Calculated properties

| compound | space group | system | functional | remark | result |
|---|---|---|---|---|---|
| gas-phase reaction CuCp(vtms) → CuCp + SiMe3(vinyl) | - | vtms: vinyltrimethylsilane | PBE0-D3(BJ) | - | d_min(Cu-C) to the leaving ligand in the reactant 1.981 Å; upper end of the range of Cu–C distances to the leaving ligand in the optimized reactant structure 1.986 Å; total Wiberg-Mayer bond index to the leaving ligand 0.77; q_Bader(LG), reactant (LG = leaving group) -0.08 e; ΔE_elec for dissociation into unrelaxed fragments 224 kJ mol⁻¹ |
| indium(III) phosphide (InP) | No. 216 | (110) antiphase boundary, after sliding sideways from the ideal structure, under 3% tensile strain along the plane's normal, counting the work against that constant stress, repeated every 30 Å | r2SCAN | not checked against measurements | calculated band gap reduction 0.325 eV; valence-band offset relative to the perfect crystal (positive when the edge is higher) 0.291 eV; CBM shift relative to the perfect crystal -0.034 eV |
| unsupported 5-cation-layer HfO2 (-111) slab cleaved from the monoclinic P21/c phase | - | with 1 × (O replaced by 2 Cl) on each face per 44 Å² cell | r2SCAN+rVV10 | not checked against measurements | mean QTAIM charge of the cations in cation plane 1 from the surface (top and bottom averaged) 2.62 e; mean QTAIM charge of the cations in cation plane 2 from the surface (top and bottom averaged) 2.66 e; mean QTAIM charge of the cations in cation plane 3 from the surface (top and bottom averaged) 2.65 e |
| wurtzite GaN:Si with 12.5% cation-site substitution and 4.17% of cation sites vacant for charge compensation | - | stress-free, one quasi-random Ga40Si6N48 cell | HSE06 on r2SCAN+rVV10 geometries | this method missed its lab check | calculated energy gap (counting any defect levels) 2.56 eV |
| one bismuth atom on an unsupported GaSe monolayer with one selenium vacancy on the upper side | - | - | HSE06+rVV10 on r2SCAN+rVV10 geometries | the same calculation in r2SCAN+rVV10 missed its lab check; may not be converged | binding energy at the most stable site, relative to the free atom (positive = bound) 3.03 eV; energy at the penetration transition state, referenced to the free atom 0.73 eV; relative energy of the deepest site (zero: adatom on pristine sheet) -2.75 eV; transition-state energy for passing through the sheet, relative to an adatom on the pristine sheet 1.01 eV |
| gas-phase dissociation SiMe(NMe2)2⁺ → Si(NMe2)2⁺ + CH3 | - | - | ωB97M-V//ωB97X-D3(BJ) | not checked against measurements | dissociation energy at 0 K 4.20 eV |
| amorphous In-Ga oxide (In:Ga = 3:1) | - | H atom (of a hydroxyl; nearest O at 1.058 and 1.32 Å; its O has In at 2.08 Å (which has 6 O), In at 2.17 Å (6 O), In at 2.18 Å (6 O)) at interstitial H (charge -1; as a hydroxyl; nearest metals Ga at 2.5 Å, Ga at 2.5 Å, In at 2.5 Å, In at 2.6 Å and In at 2.7 Å) | HSE06 on r2SCAN geometries | such values missed their lab check, which had only other elements; a learned potential made the glass; metals trap two of the electrons, and in HSE06 such forms are almost never as stable as charge +1 | ²H quadrupole coupling constant C_Q 0.096 MHz; electric-field-gradient (EFG) asymmetry η 0.19 |
| single gas-phase pair of neutral Be and F atoms | - | lowest electronic state found, relative to the separate atoms | scalar-relativistic r2SCAN | not checked against measurements | interaction energy at a separation of 0.6 Å 69.17 eV; interaction energy at a separation of 0.7 Å 35.59 eV; interaction energy at a separation of 0.8 Å 16.06 eV; interaction energy at a separation of 0.9 Å 5.070 eV; interaction energy at a separation of 1 Å -0.962 eV; interaction energy at a separation of 1.1 Å -4.137 eV |
| amorphous Ga-Zn-O with Ga:Zn = 1:1 | - | H atom (neighbours Zn at 1.72 Å (which has 5 O), Zn at 1.81 Å (4 O); nearest O at 2.49 and 2.53 Å) with the most spin in its sphere at interstitial H (charge 0; as H on metal; nearest metals Zn at 1.7 Å, Zn at 1.8 Å, Ga at 3.2 Å, Ga at 3.3 Å and Ga at 3.3 Å) | LAK on r2SCAN geometries | a learned potential made the glass; the structure isn't a minimum in HSE06; this form is never the stable one in HSE06 | isotropic hyperfine coupling a_iso(¹H) 708 MHz; principal ¹H hyperfine coupling constant of least magnitude 706 MHz; intermediate-magnitude principal value of the ¹H hyperfine tensor 708 MHz; largest-magnitude principal value of the ¹H hyperfine tensor 712 MHz |
| hydrogenated amorphous silicon carbide (SiC:H) with 42% H (modelled as Si40C44H60) | - | reaction Si-C + H2O → Si-OH + H-C of one molecule with one Si-C bond, at the bond with the lowest transition state found | rev-vdW-DF2 on r2SCAN+rVV10 geometries | barely checked against measurements; the glass is a bond-switching model; probably about 0.2 eV too low, to judge by coupled cluster on molecules | Ea (from the molecule's lowest state next to the bond) 0.97 eV |
| zincite (zinc(II) oxide) | - | defect pair of a Cu-on-Zn substitution and an O vacancy defect, charge -1, atom: O with 3 Zn at 1.95 Å and 1 Cu at 2.16 Å, 2.2 Å from the defect | HSE06 ΔSCF on r2SCAN geometries | such values missed their lab check | EB(O 1s) − EB(O 1s, perfect crystal) -0.99 eV |
| first intermediate in the aqueous cleavage of the Si-Si bond of SiH3-SiH3 (a cluster model of silicon) by water (helped by NH3) | - | 3 further explicit waters, etchant at 1 mol/L, associative path; at this point: adduct | B3LYP-D4/C-PCM | - | Si(central)–Si(leaving) bond length 2.352 Å; internuclear separation R(Si–O) of the new bond 1.931 Å; angle between the newly bound group and the leaving group at the reaction center 95 degrees |